compound, symmetry, functional, result
GeSiO₄, I4̄, r²SCAN, volume 15.3 Å³/atom
ScRh4In3, I4/mmm, r²SCAN, formation energy -0.72 eV/atom